First-principles data

When Mg at the Σ9 (111)/(-1-15)[1-10] asymmetric tilt grain boundary in fcc Cu (one solute atom per 1.00 nm²) is calculated with r²SCAN (remark: not checked against measurements), the free-surface segregation energy from a substitutional site in bulk Cu (negative if bound) (solute left where the cleavage finds it) is -0.60 eV.